compound  symmetry  method  Ni quadrupolar coupling constant C_Q (absolute value) [MHz]  highest-frequency Ni NQR line [MHz]  electric field gradient V_zz at Zn [×10²¹ V/m²]  quadrupole asymmetry parameter for zinc  Zn quadrupolar coupling constant C_Q (absolute value) [MHz]  highest-frequency Zn NQR line [MHz]
Au2 Ni1 Zn3 Zr3  P-62m  r2SCAN meta-GGA  2.65  1.32  1.20  0.52  3.55  1.02